Formula & Symmetry & Case & Method & Lattice thermal conductivity along c at 300 K by the Boltzmann equation in r2SCAN [W/(m K)] \\
\hline
MgBe3Se4 & P-43m & temperature: 300 & r²SCAN & 28.86 \\